amorphous ternary oxide containing indium and zinc in a mole ratio of 5 to 1, O atom (neighbours Zn at 1.88 Å (which has 4 O), In at 2.02 Å (5 O), In at 2.08 Å (6 O); 3.49 Å from the defect) at an O vacancy (charge +2; the missing O was bonded to 4 In; nearest metals In at 2.3 Å, In at 2.7 Å, In at 2.7 Å, In at 2.9 Å and In at 3.5 Å)
functional: HSE06 on r²SCAN geometries
remark: such values missed their lab check; a learned potential made the glass; includes a lasting rearrangement of the glass
¹⁷O quadrupole coupling C_Q (eQV_zz/h): 6.28 MHz
asymmetry parameter of the nuclear quadrupole interaction: 0.14

amorphous ternary oxide containing gallium and zinc in a mole ratio of 2 to 1, O atom (neighbours Ga at 1.93 Å (which has 4 O), Ga at 1.94 Å (4 O), Zn at 2.03 Å (4 O), Ga at 2.09 Å (5 O); 3.52 Å from the defect) at an O vacancy holding one H (charge +1; as H on metal; the missing O was bonded to 3 Ga; nearest metals Ga at 1.6 Å, Ga at 2.7 Å, Ga at 3.2 Å, Ga at 3.4 Å and Zn at 3.4 Å)
functional: DFT-r2SCAN
remark: such values missed their lab check; a learned potential made the glass; the sign means little, as η is near 1
¹⁷O quadrupole coupling C_Q (eQV_zz/h): -4.43 MHz
asymmetry parameter of the nuclear quadrupole interaction: 0.96

Ga2O3 in the amorphous state, O atom (bonded to 3 Ga; 2.97 Å from the defect) at an O vacancy (charge +2; the missing O was bonded to 3 Ga; nearest metals Ga at 2.0 Å, Ga at 2.2 Å, Ga at 2.6 Å, Ga at 3.1 Å and Ga at 3.4 Å)
functional: HSE06 on r²SCAN geometries
remark: such values missed their lab check; a learned potential made the glass
¹⁷O quadrupole coupling C_Q (eQV_zz/h): 4.65 MHz

amorphous ternary oxide containing indium and gallium in a mole ratio of 1 to 2, O atom (bonded to 3 Ga; 3.10 Å from the defect) at interstitial H (charge -1; as H on metal; nearest metals In at 1.8 Å, Ga at 2.3 Å, Ga at 2.5 Å, In at 3.0 Å and In at 3.1 Å)
functional: LAK on r²SCAN geometries
remark: such values missed their lab check; a learned potential made the glass; usually not the lowest form at this charge
¹⁷O quadrupole coupling C_Q (eQV_zz/h): 4.08 MHz